{"formula": "Cs2KZrOBr5", "sg": "I4mm", "xc": "WC", "volume [Å³/atom]": 34.6}
{"formula": "ordered Sn0.2Si0.8C", "sg": "Imm2", "xc": "HISS", "volume [Å³/atom]": 11.1}
{"formula": "CrB-type YCo", "sg": "Cmcm", "xc": "r2SCAN", "volume [Å³/atom]": 20.1}
{"formula": "La2Y2Pt2O", "sg": "I4/mmm", "xc": "SevenNet-l3i5 (machine-learned potential)", "volume [Å³/atom]": 23.8}
{"formula": "TiCoAl", "sg": "I4mm", "case": "-1.5% uniaxial deformation along [001]", "xc": "MACE-MPA-0 (machine-learned potential)", "volume [Å³/atom]": 13.8}
{"formula": "magnesium selenide (MgSe)", "sg": "R3m", "xc": "SCAN+rVV10", "volume [Å³/atom]": 25.9}
{"formula": "NaFeTiS4", "sg": "Cm", "case": "at a pressure of 2.5 GPa", "xc": "PBEsol", "volume [Å³/atom]": 17.4}
{"formula": "Zr3S4Se2", "sg": "Cm", "xc": "LDA", "volume [Å³/atom]": 21.9}